Simulation summary

Compound; System; Theory; Remark; C_Q(²H) [MHz]; EFG tensor asymmetry
a-InGaZnO (In:Ga:Zn = 3:1:2); "H atom (neighbours Zn at 1.66 Å (which has 3 O), In at 2.02 Å (4 O); nearest O at 2.58 and 2.76 Å) at an O vacancy holding one H (charge +1; as H on metal; the missing O was bonded to 3 In and 1 Zn; nearest metals Zn at 1.8 Å, In at 2.1 Å, In at 2.5 Å, In at 2.6 Å and Zn at 3.6 Å)"; LAK on r2SCAN geometries; "such values missed their lab check, which had only other elements; a learned potential made the glass"; 0.059; 0.17